DFT results

- amorphous In-Ga-O with In:Ga = 1:2, O atom (bonded to 1 In and 2 Ga at 1.91 to 2.15 Å), defect-free, melt-quenched sample 5: r²SCAN (remark: such values missed their lab check; a learned potential made the glass) quadrupole coupling C_Q of ¹⁷O 3.38 MHz, field-gradient asymmetry η 0.84
- hydroxylated monoclinic HfO2(001), with 7.6 bridging OH per nm², P atom (bonded to 3 H, and to Hf of the surface) of intact adsorbed PH3, coverage 0.95 per nm²: HSE06 ΔSCF on r²SCAN+rVV10 geometries (remark: its lab check passed, but had no case like this) core-level P 2p3/2 binding energy (from the vacuum level of the adsorbate-free surface, calibrated to one measured line) 136.64 eV